## O6 V2 Zn1 (C2/c, #15)
r²SCAN + SOC results
valence-band spin splitting: 0.00 meV
valence-band linear Rashba/Dresselhaus spin-splitting coefficient: 0.00 eV Å
energy separation of the spin-split conduction bands: 0.00 meV
conduction-band spin-splitting constant α: 0.00 eV Å

## Ag3 As2 O8 Sc1 (C2/m, #12)
r²SCAN + SOC results
valence-band spin splitting: 0.00 meV
valence-band linear Rashba/Dresselhaus spin-splitting coefficient: 0.00 eV Å
energy separation of the spin-split conduction bands: 0.00 meV
conduction-band spin-splitting constant α: 0.00 eV Å

## F5 H1 Hg2 (Cmcm, #63)
r²SCAN + SOC results
valence-band spin splitting: 0.00 meV
valence-band linear Rashba/Dresselhaus spin-splitting coefficient: 0.00 eV Å
energy separation of the spin-split conduction bands: 0.00 meV
conduction-band spin-splitting constant α: 0.00 eV Å

## Al1 O6 Pb1 Sb1 (P-31c, #163)
r²SCAN + SOC results
valence-band spin splitting: 0.00 meV
valence-band linear Rashba/Dresselhaus spin-splitting coefficient: 0.00 eV Å
energy separation of the spin-split conduction bands: 0.00 meV
conduction-band spin-splitting constant α: 0.00 eV Å

## I2 O6 Pb1 (Pbcn, #60)
r²SCAN + SOC results
valence-band spin splitting: 0.00 meV
valence-band linear Rashba/Dresselhaus spin-splitting coefficient: 0.00 eV Å
energy separation of the spin-split conduction bands: 0.00 meV
conduction-band spin-splitting constant α: 0.00 eV Å

## As1 Au1 Na2 (Cmcm, #63)
r²SCAN + SOC results
valence-band spin splitting: 0.00 meV
valence-band linear Rashba/Dresselhaus spin-splitting coefficient: 0.00 eV Å
energy separation of the spin-split conduction bands: 0.00 meV
conduction-band spin-splitting constant α: 0.00 eV Å

## Ag1 F7 Sr3 (Cmcm, #63)
r²SCAN + SOC results
valence-band spin splitting: 0.00 meV
valence-band linear Rashba/Dresselhaus spin-splitting coefficient: 0.00 eV Å
energy separation of the spin-split conduction bands: 0.00 meV
conduction-band spin-splitting constant α: 0.00 eV Å

## Ca4 Cr1 N4 (Pnma, #62)
r²SCAN + SOC results
valence-band spin splitting: 0.00 meV
valence-band linear Rashba/Dresselhaus spin-splitting coefficient: 0.00 eV Å
energy separation of the spin-split conduction bands: 0.00 meV
conduction-band spin-splitting constant α: 0.00 eV Å